Formula & Symmetry & Case & Functional & Remark & Isotropic hyperfine parameter a for zirconium-91 [MHz] \\
\hline
monoclinic zirconium oxide & - & N–La defect pair (N_{O}–La_{Zr}), charge +3, spin 1/2, on the O site with 3 Zr at a mean 2.09 Å, about C1 symmetry, nucleus: Zr with 7 O at 2.04 to 2.44 Å, 3.41 Å from the atom with the most spin & DD-PBE0 on HSE06 geometries & the isotropic part is numerically unsure by about 3 MHz; the isotropic part lacks core polarization & -7.14 \\
HZO & #7 & Rh on the Hf site, polar orthorhombic phase, Hf and Zr in alternate (001) planes, charge -2, spin 1/2, about C1 symmetry, nucleus: Zr with 7 O at 1.96 to 2.29 Å, 3.49 Å from the atom with the most spin & HSE06 & hardly checked against measurements for such a metal; the isotropic part is numerically unsure by about 3 MHz; the isotropic part lacks core polarization & 1.29 \\